First-principles data

crystal & symmetry & method & remark & result \\
\hline
rhombohedral Pb3S4TeZn2 & R3m, No. 160 & HISS & doubtful: so small a gap may close between the k-points & computed E_g 0.1 eV \\
orthorhombic CdMgSeTe & I212121, No. 24 & r2SCANh & - & computed E_g 2.3 eV \\
orthorhombic P4SbY5 & Immm, No. 71 & PBEsol & without LO-TO splitting & highest optical phonon frequency at Γ 302 cm-1 \\
HfCo2Au & P4/mmm & PBEsol & - & magnetization M 0.2 μB per atom \\